Calculated properties

r²SCAN run on LiCa2Pt4Ge3 (P-4m2) finished: Im ε_inter at ħω = 3 eV = 8.5, Im ε_inter at ħω = 5 eV = 6.3
r²SCAN run on La2Cu4ZnGa3 (P-4m2) finished: Im ε_inter at ħω = 3 eV = 8.3, Im ε_inter at ħω = 5 eV = 8.1
r²SCAN run on ScIrPtAl (F-43m) finished: Im ε_inter at ħω = 0.5 eV = 71, Im ε_inter at ħω = 0.75 eV = 22, Im ε_inter at ħω = 1 eV = 28, Im ε_inter at ħω = 1.25 eV = 17, Im ε_inter at ħω = 1.5 eV = 15, Im ε_inter at ħω = 2 eV = 12
r²SCAN run on HfCrMn (Imma) finished: Im ε_inter at ħω = 0.5 eV = 33, Im ε_inter at ħω = 0.75 eV = 38, Im ε_inter at ħω = 1 eV = 46, Im ε_inter at ħω = 1.25 eV = 38, Im ε_inter at ħω = 1.5 eV = 30, Im ε_inter at ħω = 2 eV = 22